Simulation summary

MACE-MPA-0 (machine-learned potential) gives Si3Ge in P-4m2 a V/N of 21.1 A^3/atom. MACE-MPA-0 (machine-learned potential) predicts that a neutral O interstitial in In2AlSb2As in P3m1 (24-atom cell, from the pure elements) has a formation enthalpy of -2.13 eV.